{"compound": "K6BaO4", "space_group": "P63mc", "method": "r²SCAN", "dNN(Ba–O) [angstrom]": 2.46, "dNN(K–O) [angstrom]": 2.56}
{"compound": "Sc2MgRuC", "space_group": "P4/mmm", "method": "r²SCAN", "dNN(Ru–C) [angstrom]": 1.96, "dNN(Sc–C) [angstrom]": 2.31, "dNN(Sc–Mg) [angstrom]": 3.03}
{"compound": "Ce2ReN3", "space_group": "Immm", "method": "r²SCAN", "dNN(Re–N) [angstrom]": 1.92, "dNN(Ce–N) [angstrom]": 2.33}
{"compound": "Ba12Pt2Bi5", "space_group": "C2/m", "method": "r²SCAN+rVV10", "dNN(Ba–Pt) [angstrom]": 3.05, "dNN(Ba–Bi) [angstrom]": 3.49}